{"formula": "YWN2", "sg": "#194", "xc": "r²SCAN", "shear modulus G [GPa]": 131, "modulus of elasticity [GPa]": 335}
{"formula": "LaP2", "sg": "#9", "case": "(010)-oriented surface", "xc": "RPBE", "Ead of H using RPBE [eV]": -0.05}